First-principles data

[r2SCAN+rVV10] Ge(111) with a monolayer of H (one on each outermost Ge atom), etch step (*Ge)3GeH + H(g) → (*Ge)2GeH2 + *Ge• (H• breaking the Ge-Ge back bond), supercell cross-section 1.25 nm²: μ_⊥(products adsorbed) − μ_⊥(initial surface) per cell, positive toward the vacuum = -0.03 e Å
[r2SCAN+rVV10] α-cristobalite SiO2(101) slab with 4.9 single Si–OH groups per square nanometer of surface, reaction Sn-O-H* + Zr(NMe2)4 → Sn-O-Zr(NMe2)3* + HNMe2 (next cycle's ligand exchange; following O-H* + SnCl4 → O-SnCl3* + HCl and then O-SnCl3* + H2O → O-SnCl2(OH)* + HCl and then O-SnCl2(OH)* + H2O → O-SnCl(OH)2* + HCl and then O-SnCl(OH)2* + H2O → O-Sn(OH)3* + HCl; the grafted Sn is bonded to one O and one OH of the surface), slab area 1.63 nm² per cell (remark: the starting surface has a lower form): change in outward dipole moment per cell from the pre-reaction to the post-reaction surface (any gaseous product removed) = 0.55 e Å
[r2SCAN+rVV10] Si(100)-(2×1):H with one H per dimer atom, etch step (*Si)2(*SiH)SiF + HF(g) → (*Si)(*SiH)SiF2 + *SiH (HF breaking the Si-Si back bond; doped with P; P in place of a subsurface Si, two bonds from the site), supercell cross-section 1.18 nm² (remark: a state is metallic, and so sensitive to the k-mesh; for very heavy doping, and the dopant's effect is uncertain by about 0.1 eV): μ_⊥(products adsorbed) − μ_⊥(initial surface) per cell, positive toward the vacuum = -0.06 e Å